Calculated properties

| Compound | Symmetry | Functional | Reflectance (λ = 450 nm) [%] | Reflectance (λ = 550 nm) [%] | Reflectance (λ = 633 nm) [%] | Reflectance (λ = 650 nm) [%] |
|---|---|---|---|---|---|---|
| NaIrIn₃ | Cmmm | r2SCAN | 53 | 55 | 55 | 54 |